Simulation summary

Crystal & Space group & Case & Theory & Remark & Result \\
\hline
α-cristobalite SiO2(101) with 4.9 single silanols per nm² & - & N atom (in C9H17HfN2O3; bonded to 2 C and Hf; accepting an H bond from O; one of 2 alike) of the adsorbed product of the step O-Hf(C5H5)(NMe2)2* + O3 → O-Hf(C5H5)(NMe2)(NMeCH2-OOOH)* (earlier: HfCp(NMe2)3 binds at O-H and loses NMe2 as HNMe2), coverage 0.61 per nm² & HSE06 ΔSCF on r2SCAN+rVV10 geometries & not checked against measurements; the product may have lower forms & core-level N 1s binding-energy shift relative to N bonded to 2 C and Hf in gaseous HfCp(NMe2)3, a mean over 3 such atoms 0.85 eV \\
N migration along a Σ3 [1$\bar{1}$0](111) symmetric tilt boundary of bcc-Ta & - & - & RPBE & the same calculation in r2SCAN missed its lab check & energy change on segregation from the lowest-energy site in bulk Ta (negative if energetically favourable) -0.61 eV \\
IrO2 & P42/mnm & He trapped at a vacancy of O, He next to 5 O and 2 Ir, including the vacancy's formation, He taken from He gas, removed O referred to the pure element & PBEsol on rescaled r2SCAN geometries & not checked against measurements & heat of solution without zero-point correction 5.35 eV; zero-point-corrected dissolution energy (zero-point term from r²SCAN) 5.45 eV \\
wurtzite GaN & P6$_{3}$mc, No. 186 & Mg$_\text{Ga}$-Mg$_\text{Ga}$ complex, charge -1, spin 1/2, about Cs symmetry, nucleus: N with 3 Ga at 1.91 to 1.92 Å and 1 Mg at 2.06 Å, 3.2 Å from the atom with the most spin & r2SCAN on HSE06 geometries & in a test radical the isotropic part was over 25% off the all-electron value & ¹⁴N isotropic hyperfine coupling constant 6.65 MHz; ¹⁴N dipolar HFCC A$_{dip}$ (A∥ = A$_{iso}$ + 2A_dip) 4.28 MHz \\
Sc at the Σ5 (001) twist grain boundary in fcc Cu & - & substituting for Cu, 3.13 solute atoms per nm² & r2SCAN + Landauer transport & this method missed its lab check on pure metals' clean boundaries; may not be converged & segregation-induced change in GB specific resistance 0.227 fΩ m²; specific resistance 0.385 fΩ m²; mean electron reflectivity 29.8 %; Landauer G/A 0.7757 ×10¹⁵ S/m² \\
beta-Ga$_{2}$O$_{3}$ & C2/m, No. 12 & Cl$_\text{O}$-Zn$_\text{Ga}$ complex, charge state 0, O site with 3 Ga neighbours at 1.84–1.94 Å and Ga site with 4 O neighbours at 1.84–1.87 Å & DFT-r2SCAN & such values missed their lab check, which had only other elements & initial-state contribution to the Ga 2p XPS binding-energy shift from the pristine crystal, averaged over 2 atoms 3.1 Å from the defect centre 0.46 eV; initial-state Ga 2p core-level binding energy shift relative to the pristine crystal for an atom 4.2 Å from the defect center 0.04 eV \\
hexagonal La$_{2}$O$_{3}$ & - & Hf$_\text{La}$-V$_\text{La}$ complex, charge -1, spin 1/2, about C1 symmetry, nucleus: La with 7 O at 2.32 to 2.89 Å, 2.65 Å from the atom with the most spin & PBEsol on HSE06 geometries & this charge is never the stable one; not fully relaxed & ∫(ρ↑ − ρ↓) dV over the atom's Voronoi cell -0.002 electrons \\
bare monoclinic HfO2(001) & - & O atom (bonded to O, and to 2 Hf of the surface) of intact adsorbed O3, coverage 0.95 per nm² & r2SCAN ΔSCF on r2SCAN+rVV10 geometries & its lab check passed, but had no case like this; the surface is metastable, as it has a lower form; at best metastable, as a reacted form is lower; a bond of the surface opens & initial-state part of BE(O 1s) − BE(substrate O 1s) 1.48 eV \\
a single Ti adatom on Ir(111) under 1.5% of biaxial compression & - & - & r2SCAN+rVV10 & not checked against measurements & minimum activation energy for surface diffusion by hopping 0.395 eV \\
hydrogen-terminated silicon (100) in the 2×1 reconstruction (one H at each end of every dimer) & - & one impact of a neutral 15 eV Ar atom, θ$_{i}$ = 0°, b = 1.92 Å from Si at −1.2 Å and 0.14 Å from Si at −2.5 Å relative to the top, T$_{slab}$ = 0 K, depth positive below the host's top atom and negative above & r2SCAN molecular dynamics & one trajectory, not a mean & distance of the incident particle from the nearest target atom 48.3 fs into the simulation 1.85 Å; distance of the incident particle from the nearest target atom 63.7 fs into the simulation 2.15 Å; distance of the incident particle from the nearest target atom 147.3 fs into the simulation 3.16 Å; distance of the incident particle from the nearest target atom 272.7 fs into the simulation 2.44 Å; distance of the incident particle from the nearest target atom 389.3 fs into the simulation 2.97 Å; distance of the incident particle from the nearest target atom 457.5 fs into the simulation 2.97 Å \\
Zn4/4H-SiC(0001):H (one H on each top-layer Si) & - & minimum-energy piled-up or vertical arrangement & r2SCAN+rVV10 & - & minimum Zn–Zn distance within the cluster 2.58 Å; shortest interatomic distance to H in the surface 3.07 Å; cluster net charge from Bader analysis 0.05 e; m$_{s}$ of the cluster (Hirshfeld, net) 0.0 μB; adhesion energy from a single-point free-cluster reference at the supported geometry (positive if bound) 0.32 eV \\
a-In-Zn-O (cation ratio In:Zn = 5:1) & - & O atom (neighbours In at 2.12 Å (which has 5 O), In at 2.19 Å (4 O), In at 2.33 Å (5 O), Zn at 2.37 Å (4 O); 2.43 Å from the defect) at an O vacancy (charge +2; the missing O was bonded to 3 In; nearest metals In at 2.3 Å, In at 2.5 Å, In at 2.8 Å, In at 3.2 Å and In at 3.2 Å), 1 eV broadening, energies calibrated against the measured ZnO peak & r2SCAN with half a core hole & such values missed their lab check; a learned potential made the glass & O K-edge onset energy (σ = 0.25 Mb) 530.95 eV; spectral centroid E$_{c}$ of the oxygen K-edge absorption in the range 528 to 548 eV 537.66 eV; E$_{peak}$ (O K-edge XAS, peak 1 of 2) 532.8 eV; O K-edge NEXAFS peak energy (2nd peak out of 2) 543.5 eV \\
the aqueous half-reaction [TiOCl2(H2O)3] + e⁻ ⇌ [TiCl2(OH)2(H2O)2]⁻ & - & - & LC-ωPBE-D3(BJ)/SMD//B3LYP-D4 with no outer waters and a literature proton hydration energy & the same calculation in ωB97M-V/SMD missed its lab check; the method's mean absolute error on like measurements is 0.44 V; a structure keeps a stray imaginary mode & standard electrode potential relative to the standard hydrogen electrode (SHE) -0.27 V \\
an O vacancy with added 2 F near the interface of orthorhombic Hf0.5Zr0.5O2(100) on amorphous SiO2 & - & 1.9 Å into the amorphous SiO2 from interface 1 & DFT-HSE06 & one site in one model; the defect moves or rebonds away from this site; a nearby site is lower; a lower state of another sort isn't counted; not checked against measurements & binding energy (positive if bound) relative to 2 free F atoms (Fermi level at the VBM of orthorhombic Hf0.5Zr0.5O2) 4.09 eV \\
clean Ge(001)-2×1 & - & reaction In (second layer) + Ge (top layer) → In (top layer) + Ge (second layer) (direct exchange between the top two layers; the two bonded atoms swap places directly, with no adatom or vacancy to help), 2.56 nm² cell & r2SCAN+rVV10 & not checked against measurements; the reference surface relaxed to a lower form & activation energy 0.86 eV \\
a-Ga-Zn-O (cation ratio Ga:Zn = 1:2) & - & O atom (bonded to 1 Ga and 3 Zn; 3.58 Å from the defect) at an O vacancy holding one H (charge -1; as H on metal; the missing O was bonded to 4 Zn; nearest metals Zn at 1.7 Å, Zn at 2.0 Å, Zn at 2.3 Å, Zn at 2.7 Å and Zn at 3.3 Å) & DFT-r2SCAN & not checked against measurements; a learned potential made the glass; it may ionize in a larger cell; metals trap two of the electrons, and in HSE06 such forms are almost never as stable as charge +1; includes a lasting rearrangement of the glass; without the cell's charged background, about 0.2 eV higher per unit of positive charge; with the core hole its sign may differ & O 1s binding energy shift in the initial-state approximation, relative to the O mean in the pristine film -0.28 eV; change in the atom's initial-state O 1s binding energy on introducing the defect -0.59 eV \\
w-AlN & - & Re$_\text{Al}$, charge +2, spin 1, about C3v symmetry, nucleus: Al with 4 N at 1.87 to 1.96 Å, 3.22 Å from the atom with the most spin, mean of 3 alike & PBEsol on HSE06 geometries & the isotropic part lacks core polarization & ²⁷Al isotropic hyperfine coupling constant 9.13 MHz; axial part b of the aluminum-27 hyperfine interaction (A∥ = A$_{iso}$ + 2b) 1.50 MHz \\
one H atom captured in an O vacancy in a-InGaSnO_x (In:Ga:Sn = 1:1:1) & - & avg. over sites & DFT-HSE06 & a learned potential made the glass; not checked against measurements; leaves out levels buried in the valence band, so may be too shallow; some of its traps are shallow in r2SCAN, and may ionise in a larger cell & occupied Kohn–Sham defect level relative to the CBM, q = -1 -0.77 eV \\
ZnInGaO$_{4}$ & R3m, No. 160 & Ti$_\text{Zn}$, ordered approximant, net defect charge +2 e, 1×10²⁶ defects/m³, e-ph scattering omitted & PBEsol (partly with r2SCAN force constants) + T-matrix and Boltzmann transport & the same calculation in r2SCAN missed its lab check on dopants that give free carriers; the real, disordered material conducts heat much less well & avg. phonon-defect scattering rate (ΔM only, f = 1.5 THz) 0.042 ns⁻¹ \\
gas-phase dissociative ionization e⁻ + Zr(SiH3)(NMe2)3 → Zr(SiH3)(NMe2)2⁺ + NMe2 + 2 e⁻ & - & - & PBE0-D3(BJ)//ωB97X-D3(BJ) & not checked against measurements & E$_{th}$ (thermochemical, 0 K) 9.63 eV \\
monoclinic ZrO2 & P21/c & Cl on O's site next to interstitial H, charge -1, spin 1/2, on the O site with 3 Zr at a mean 2.09 Å, about C1 symmetry, nucleus: Cl with 1 H at 2.42 Å, 4 Zr at 2.44 to 2.85 Å and 3 O at 2.55 to 2.77 Å, part of the defect, 2.47 Å from the atom with the most spin & r2SCAN on HSE06 geometries & the isotropic part lacks core polarization; in a test radical the isotropic part was over 25% off the all-electron value & ³⁵Cl isotropic HFCC -2.95 MHz; anisotropic ³⁵Cl hyperfine parameter b (A∥ = a + 2b) -0.41 MHz \\
amorphous In-Zn oxide (In:Zn = 1:5) & - & O atom (of a hydroxyl; neighbours Zn at 1.97 Å (which has 4 O), Zn at 2.01 Å (4 O), Zn at 2.06 Å (4 O); H at 1.006 Å; 1.01 Å from the defect) at interstitial H (charge +1; as a hydroxyl; nearest metals Zn at 2.2 Å, Zn at 2.3 Å, Zn at 2.4 Å, Zn at 2.5 Å and Zn at 2.6 Å) & LAK with a full core hole on r2SCAN geometries & such values missed their lab check; a learned potential made the glass & E$_{onset}$(with defect) − E$_{onset}$(without defect) for the same atom's O K-edge absorption 2.06 eV; O K-edge XANES centroid shift (same atom, with defect minus without) 1.04 eV \\
bare CoSi2(111), ending in a Si-Co-Si trilayer & - & recoil ejection of Si from the surface, kick along the outward normal to the Si atom, which has 3 Si-Si and 3 Si-Co bonds to the surface and is outermost, 1.10 nm² cell at 0 K & r2SCAN molecular dynamics & not checked against measurements & threshold recoil energy 6.80 eV; recoil threshold energy normalised by the frozen-atom removal energy 1.10 \\
PdSi & Pnma, No. 62 & unsupported Ø 0.61 nm nanowire with [001] axial orientation, made, periodic Pd$_{6}$Si$_{6}$ cell of 12 atoms, current parallel to the wire, at 300 K & RPBE on rescaled r2SCAN geometries & not checked against measurements & ballistic conductance 1.62 G₀; ballistic electrical conductance divided by cross-section area 0.424 ×10¹⁵ S/m²; per-area ballistic conductance ratio (G/A)/(G/A)_bulk 0.959; fraction of bulk conductivity at the same constant scattering time 0.297 \\
Pr-doped tetragonal (P42/nmc) Hf$_{0.5}$Zr$_{0.5}$O$_{2}$ with Pr on 18.8% of cation sites and compensating vacancies on 4.69% of O sites & - & fully relaxed, single Hf$_{13}$Zr$_{13}$Pr$_{6}$O$_{61}$ SQS & DFT-PBEsol & not checked against measurements; the tetragonal cell is distorted, and is tetragonal only on average; nearer to cubic than to tetragonal & shortest pseudocubic lattice parameter 5.158 Å; intermediate pseudocubic lattice parameter 5.167 Å; long-axis lattice parameter of the pseudocubic cell 5.184 Å \\
organosilica glass (SiCOH) with Si:CH3 = 3:1 (model composition Si$_{30}$C$_{10}$O$_{55}$H$_{30}$) & - & reaction Si-O + HBr → Si-Br + H-O of one molecule with one Si-O bond, at a typical Si–O–Si linkage of 137°, breaking bond 1.62 Å, target Si bonded to 4 O, leaving O to 2 Si & PBE0-D3(BJ) on r2SCAN+rVV10 geometries & barely checked against measurements; the glass is a bond-switching model; probably about 0.2 eV too low, to judge by coupled cluster on molecules; the attacked bond doesn't fully break & transition-state energy relative to the gas-phase molecule and pristine glass 1.38 eV; ΔE‡ relative to the molecule's lowest minimum beside the bond 1.38 eV \\
gaseous Pd(PF3)2 & - & name: bis(trifluorophosphine)palladium & binary-encounter-Bethe (BEB) theory on G0W0 levels//ωB97X-D3(BJ) & not checked against measurements & Maxwell-averaged electron ionisation rate coefficient ⟨σv⟩ at T$_{e}$ = 2 eV 4.5e-16 m³/s; Maxwell-averaged electron ionisation rate coefficient ⟨σv⟩ at T$_{e}$ = 3 eV 3.2e-15 m³/s; Maxwell-averaged electron ionisation rate coefficient ⟨σv⟩ at T$_{e}$ = 5 eV 2e-14 m³/s; Maxwell-averaged electron ionisation rate coefficient ⟨σv⟩ at T$_{e}$ = 10 eV 1.1e-13 m³/s \\
amorphous phase of In-Ga-Zn-O with 2:3:1 cation stoichiometry & - & O atom (bonded to 1 In and 2 Ga; 2.64 Å from the defect) at an O vacancy (charge 0; the missing O was bonded to 2 Ga and 1 Zn; nearest metals Ga at 0.9 Å, Ga at 2.0 Å, Zn at 2.2 Å, Zn at 2.9 Å and Ga at 3.2 Å) & HSE06 on r2SCAN geometries & such values missed their lab check; a learned potential made the glass; includes a lasting rearrangement of the glass & oxygen-17 quadrupolar coupling C_Q -5.03 MHz \\
•O=Hf2 center near the interface of a-HfO$_{2}$ with single-layer MoS$_{2}$ & - & 1.4 Å into the amorphous HfO2 from interface 2, total charge 0, reaction: O-H + H′2 → O-H′ + HH′ & HISS + transition-state theory with a kT/h prefactor & one path at one site in one model; not checked against measurements & log10(k$_{f}$/s⁻¹) with zero-point energy correction at 125 °C -4.1; log10(k$_{f}$/s⁻¹) with zero-point energy correction at 400 °C 3.1; log10(k$_{reverse}$ [s⁻¹]) at 125 °C, incl. ZPE -4.5; log10(k$_{reverse}$ [s⁻¹]) at 400 °C, incl. ZPE 2.9 \\
cyclo[CCCH$_{2}$CHCHCHCHCH]_ad + O_ad → cyclo[CCCH$_{2}$CHCCHCHCH]_ad + OH_ad on the (100) surface of Rh & - & - & rev-vdW-DF2 & - & length of the breaking C-H bond in the transition state 1.45 Å; H–O distance in the transition state, forming bond 1.25 Å; ν‡ (magnitude of the imaginary frequency, fixed slab) 1628 cm-1; net QTAIM charge on the adsorbate in the transition state -1.12 e; change in forward activation energy on including zero-point energy -0.15 eV \\
orthorhombic (oIII, Pca2_1) Hf$_{0.5}$Zr$_{0.5}$O$_{2}$ with 1.56% of its oxygen sites left vacant without charge compensation & - & on a (001) polar-phase template at 0% epitaxial strain, in its own energetically favored orientation, one Hf$_{16}$Zr$_{16}$O$_{63}$ quasirandom configuration & DFT-r2SCAN & not checked against measurements & shortest pseudocubic lattice parameter 5.052 Å; intermediate pseudocubic lattice parameter 5.070 Å; long-axis lattice parameter of the pseudocubic cell 5.264 Å \\
pristine C54 TiSi$_{2}$(001) & - & C atom (bonded to 3 H and B, and to Ti of the surface; one of 2 alike) of intact adsorbed BMe3, adsorbed at an areal density of 0.64/nm² & PBEsol ΔSCF on r2SCAN+rVV10 geometries & not checked against measurements; the thin slab distorts; the surface is metastable, as it has a lower form; a bond of the surface opens & core-level C 1s binding-energy shift (relative to C bonded to 3 H and B in gaseous BMe3, after adding the adsorbate-free surface's work function) -1.79 eV \\